DFT results

cubic Ir-Pt-Cu-Al compound IrPtCuAl (F-43m, cubic), neutral platinum-site vacancy, cell size N_atoms = 32 by HISS => average DOS within approximately ±0.4 eV of the Fermi level 0.249 states/eV per atom
tetragonal Ca-Rh-Bi compound CaRhBi2 (P4/nmm, tetragonal), (100) face, thickness t = 6.8 Å by r²SCAN+SOC (remark: doubtful: it includes the strain energy of another functional's geometry) => surface energy γ 0.63 J/m^2
HfPtCuIn (F-43m), (110) surface, 9.1 Å film by GGA-PBEsol (remark: doubtful) => average DOS within approximately ±0.2 eV of the Fermi level 0.548 states/eV per atom
tetragonal W-Rh-Pt compound WRhPt (I4mm, tetragonal), (110) face, thickness t = 3.9 Å by GGA-PBEsol => surface energy γ 2.89 J/m^2
tetragonal strontium scandium bismuth sulfide (Sr2Sc2Bi2S) (I4/mmm, tetragonal), neutral antisite strontium on the bismuth sublattice, cell size N_atoms = 35 by HISS => average DOS within approximately ±0.4 eV of the Fermi level 0.770 states/eV per atom
tetragonal lanthanum indium oxide (LaInO) (P4/nmm, tetragonal), (100) face, thickness t = 8.1 Å by r²SCAN (remark: doubtful) => average DOS within approximately ±0.2 eV of the Fermi level 0.586 states/eV per atom
tetragonal Zr-Ag-Al compound ZrAgAl (I4mm, tetragonal), (110) face, thickness t = 10.7 Å by DFT-LDA => WF 4.22 eV
trigonal B2BiFO4 (P32, trigonal) by r²SCAN+D3(BJ) => formation enthalpy -2.40 eV/atom
rhombohedral C2SiTi (R3m, rhombohedral), titanium-site vanadium (site 2 of 2), 1/8 substitution by r²SCAN => calculated largest eigenvalue gap in the neighborhood of the Fermi level 1.046 eV, calculated electronic gap between occupied and empty levels 0.000 eV
hexagonal Ir-Zn compound IrZn15 (P-6m2, hexagonal), zinc-site silver (site 1 of 5), 1/45 substitution by SOGGA11 => average DOS within approximately ±0.4 eV of the Fermi level 0.236 states/eV per atom
triclinic Ag3Al5GaLa3Pd3 (P1, triclinic), middle dopant–dopant configuration by r²SCAN => average DOS within approximately ±0.4 eV of the Fermi level 0.600 states/eV per atom, energy of the pair relative to the two isolated defects 0.002 eV
eta-AuSn4 (Ccce), (100) surface, 13.1 Å film by r²SCAN => mean distance to the closest neighbouring atom 2.799 Å, film thickness (nucleus to nucleus) 12.12 Å, shortest interatomic distance 2.754 Å
rhombohedral vanadium iridium carbide (V2IrC) (R3m, rhombohedral), (11-20) face, thickness t = 4.2 Å by SevenNet-0 (machine-learned potential) => surface energy γ 3.03 J/m^2
tetragonal Ta-Pd compound TaPd (P4/nmm, tetragonal), palladium-site manganese, 1/16 substitution by HSE (remark: doubtful: it includes the strain energy of another functional's geometry) => substitution energy E_sub 3.39 eV
Y2MnZrS6 (R3) by r²SCAN => lattice parameter along the a axis 6.670 Å, unit cell dimension c 17.89 Å
trigonal calcium magnesium oxide (Ca2MgO3) (P-3m1, trigonal), (11-20) face, thickness t = 6.5 Å by HSE => mean distance to the closest neighbouring atom 2.107 Å, film thickness (nucleus to nucleus) 5.005 Å, shortest interatomic distance 1.981 Å
CoPtSe4 (P1) by rVV10 => calculated E_gap 0.00 eV
hexagonal HfPo (P63/mmc, hexagonal) by r²SCAN => average DOS within approximately ±0.4 eV of the Fermi level 0.386 states/eV per atom
rhombohedral AlIn6P6Sb (R3m, rhombohedral), neutral phosphorus-site vacancy (site 4 of 6), supercell size: 42 atoms, reference: pure elements by r²SCAN+D3(BJ)-ATM (remark: doubtful: it includes the strain energy of another functional's geometry) => E_f 3.21 eV
tetragonal zirconium tantalum carbide (ZrTa3C4) (I4/mmm, tetragonal), neutral antisite zirconium on the tantalum sublattice (site 2 of 2), cell size N_atoms = 40 by r²SCAN+D3(BJ)+SOC => average DOS within approximately ±0.4 eV of the Fermi level 0.276 states/eV per atom
rhombohedral La-Ir-Ni compound LaIrNi2 (R3m, rhombohedral), iridium-site manganese, 1/8 substitution by MACE-MPA-0 (machine-learned potential) => substitution energy E_sub 1.07 eV
tetragonal Fe-Pt-Ni compound Fe4Pt5Ni4 (I4/m, tetragonal) by EAM (force field) => Voigt–Reuss–Hill shear modulus 44.23 GPa, Young's modulus E in the Hill approximation 123.3 GPa, single-crystal elastic constant C11 222.1 GPa, single-crystal elastic constant C12 162.3 GPa, single-crystal elastic constant C13 185.2 GPa, single-crystal elastic constant C33 260.0 GPa
rhombohedral BeCd4SSe4 (R3m, rhombohedral), (11-20) face, thickness t = 4.1 Å by HSE => mean distance to the closest neighbouring atom 2.415 Å, film thickness (nucleus to nucleus) 2.740 Å, shortest interatomic distance 2.141 Å
trigonal magnesium carbonate (MgCO3) (P321, trigonal), neutral interstitial carbon, cell size N_atoms = 45 by vdW-DF3-opt2 => calculated largest eigenvalue gap in the neighborhood of the Fermi level 1.856 eV, calculated electronic gap between occupied and empty levels 1.856 eV